Simulation summary

We ran r2SCAN on $\mathrm{Pt_{Co}}$ in rhombohedral Co$_{2}$CuAl$_{2}$ (space group R$\bar{3}$m) (site fraction 1/14) and found that its N(E) within ~0.4 eV of E$_{F}$ is 0.560 states/eV per atom, its spin polarization around the Fermi energy is -38.68 %, its total spin moment per cell is 20.54 μ_B and its highest spin magnetic moment among all atomic sites is 1.683 μ_B.
When hexagonal Ba$_{2}$TlPCl$_{2}$ (space group P$\bar{6}$m2) is calculated with r2SCAN, the a is 4.497 angstrom, the lattice parameter c is 11.94 angstrom, the D$_{calc}$ is 4.614 g/cm³, the nearest-neighbor distance averaged over all atoms is 3.214 angstrom and the separation of the closest pair of atoms is 3.161 angstrom.
When the cubic Ba$_{2}$IrO$_{6}$ (111) surface (space group Fm$\bar{3}$m) (t$_{film}$ = 14.0 Å) is calculated with mBEEF (remark: doubtful: it includes the strain energy of another functional's geometry), the γ$_{surf}$ is 0.30 J/m².
When trigonal Ru$_{2}$Ni$_{2}$Cu (space group P$\bar{3}$m1) is calculated with HSE06, the N(E) within ~0.4 eV of E$_{F}$ is 0.589 states/eV per atom.
When beta-cristobalite silica (space group I$\bar{4}$2d) is calculated with PBEsol, the bulk modulus B is 22 GPa. As measured, SiO2 (phase not stated) has a bulk modulus of 38 GPa (silica).
When $\mathrm{Co_{Pd}}$ (site 4 of 4) in triclinic Sc$_{3}$Pd$_{7}$ (space group P$\bar{1}$) (site fraction 1/21) is calculated with PBEsol, the ΔE$_{sub}$ is 1.59 eV.
When rhombohedral La$_{2}$AsBi (space group R$\bar{3}$m) is calculated with r2SCAN+SOC (remark: doubtful: it includes the strain energy of another functional's geometry), the E$_{form}$ is -1.55 eV per atom.
We ran LDA on Mg substituting for Li in LiNb3O8 (space group Cm) (1 in 4) (remark: doubtful: it includes the strain energy of another functional's geometry) and found that its ΔE$_{sub}$ is -1.18 eV.
We ran r2SCAN on a vanadium-on-Ge substitution in orthorhombic calcium metagermanate perovskite (site fraction 1/8) and found that its ΔE$_{sub}$ is -2.71 eV.
We ran r2SCAN+D3(BJ) on rhombohedral Ta$_{2}$W$_{2}$O$_{11}$ (space group R$\bar{3}$m) and found that its computed max. energy gap near E$_{F}$ is 3.369 eV and its computed highest occupied to lowest unoccupied eigenvalue gap is 3.369 eV.
We ran LDA on trigonal Hf$_{2}$Ni$_{3}$CuAl$_{2}$ (space group P3m1) and found that its N(E) within ~0.4 eV of E$_{F}$ is 0.537 states/eV per atom.
When the orthorhombic TiWSi (001) surface (space group Pnma) (t$_{film}$ = 8.0 Å) is calculated with PBEsol, the γ$_{surf}$ is 2.71 J/m².
When a slab cut parallel to the (110) plane of Zr$_{3}$Fe$_{2}$Cu (about 9 Å thick, with gold in place of the outermost copper) is calculated with HSE06, the N(E) within ~0.2 eV of E$_{F}$ is 0.520 states/eV per atom.
When a freestanding sheet of orthorhombic chromium sulfide chloride (space group Pmmn) (N = 2 layers) is calculated with vdW-DF, the cleavage energy is 0.33 J/m².
When cubic Mo$_{3}$Co (space group Pm$\bar{3}$n) is calculated with r2SCAN, the E$_{form}$ is 0.11 eV per atom.
When a freestanding sheet of monoclinic W$_{2}$Mo$_{3}$S$_{2}$Se$_{8}$ (space group Cm) (layer count 1) is calculated with r2SCAN+D3(BJ)-ATM, the ionization potential (IP) is 5.55 eV.
When cubic Ti$_{2}$WAl (space group Fm$\bar{3}$m) is calculated with PBEsol+DMFT, the largest lasting magnetic moment of any d shell in the paramagnetic regime is 0.097 μ_B, the highest instantaneous on-site magnetic moment of the d electrons is 1.611 μ_B and the quasiparticle mass enhancement 1/Z is 1.119.
When Be2Pr2GeO7 (space group P-421m) is calculated with PBEsol+U+SOC (remark: not the ground state), the highest spin magnetic moment among all atomic sites is 1.867 μ_B and the maximum magnitude of the site-projected orbital moment is 0.840 μ_B.
When $\mathrm{Mn_{Mg}}$ (4-fold site) in majindeite (Mg$_{2}$Mo$_{3}$O$_{8}$) (site fraction 1/4) is calculated with HSE06 (remark: doubtful: it includes the strain energy of another functional's geometry), the ΔE$_{sub}$ is 1.09 eV.
When Co2Ni3Si10 (space group I4/mmm) is calculated with PET-OMat-S (machine-learned potential), the VRH shear modulus G is 48.06 GPa, the VRH Young's modulus is 130.2 GPa, the C$_{11}$ is 221.4 GPa, the C$_{12}$ is 99.46 GPa, the C$_{13}$ is 126.9 GPa and the C$_{33}$ is 190.0 GPa.
We ran r2SCAN on $\mathrm{In_{Hg}}$ (site 2 of 2) in triclinic CdHgZnSe$_{3}$ (space group P1) (site fraction 1/4) and found that its a is 4.237 angstrom, its unit-cell parameter b is 6.951 angstrom, its lattice parameter c is 11.33 angstrom, its ⟨d⟩ from the doped site to its 4 NNs is 2.674 angstrom and its volumetric strain based on volume per atom is 1.389 %.
When orthorhombic BaAg$_{2}$GeSe$_{2}$S$_{2}$ (space group Fmm2) is calculated with r2SCAN, the D$_{calc}$ is 5.323 g/cm³, the nearest-neighbor distance averaged over all atoms is 2.500 angstrom, the a is 9.783 angstrom, the unit-cell parameter b is 10.00 angstrom, the lattice parameter c is 8.261 angstrom and the average S nearest-neighbor distance is 2.219 angstrom.
When tetragonal Ca$_{2}$B$_{2}$SiO$_{7}$ (space group P$\bar{4}$2$_{1}$m) is calculated with HSEsol, the computed band gap is 7.56 eV.
We ran HSE06+D3(BJ) on a sheet of Hf3Zr2S5Se5 (space group Cm) (2 layers) and found that its ionization potential (IP) is 6.36 eV.
When $\mathrm{Hg_{Al}}$ in cubic WAl$_{12}$ (space group Im$\bar{3}$) (site fraction 1/24) is calculated with PBEsol, the ΔE$_{sub}$ is 0.58 eV.
We ran PBEsol on Ba3Sc2Bi4 (space group C2/m) and found that its computed max. energy gap near E$_{F}$ is 0.232 eV and its computed highest occupied to lowest unoccupied eigenvalue gap is 0.232 eV.
When the rhombohedral HgZnO$_{2}$ (11$\bar{2}$0) surface (space group R$\bar{3}$m) (t$_{film}$ = 9.6 Å) is calculated with PBEsol, the CBM depth below vacuum is 4.49 eV.
When the orthorhombic TiV$_{2}$C$_{2}$ (010) surface (space group Immm) (t$_{film}$ = 6.0 Å) is calculated with MS-PBEl, the N(E) within ~0.2 eV of E$_{F}$ is 0.664 states/eV per atom.
We ran r2SCAN+SOC on orthorhombic Pd$_{8}$AgZn$_{2}$ (space group Immm) and found that its N(E) within ~0.4 eV of E$_{F}$ is 0.851 states/eV per atom.
When the (100) surface of InAl2As3 (space group Pmn21) (4.1 Å film) is calculated with r2SCAN+D3(BJ)-ATM, the CBM depth below vacuum is 3.61 eV.
When Ge substituting for P in Na3MgHP2O8 (space group P-1) (1 in 6) is calculated with HSEsol, the computed max. energy gap near E$_{F}$ is 4.379 eV, the computed highest occupied to lowest unoccupied eigenvalue gap is 2.043 eV, the total spin moment per cell is 1 μ_B and the highest spin magnetic moment among all atomic sites is 0.640 μ_B.
When the tetragonal Mn$_{3}$FeNi$_{2}$ (110) surface (space group P4/mmm) (t$_{film}$ = 4.0 Å) is calculated with PBEsol, the nearest-neighbor distance averaged over all atoms is 2.410 angstrom, the distance between the top and bottom atomic planes of the slab is 2.612 angstrom and the separation of the closest pair of atoms is 2.390 angstrom.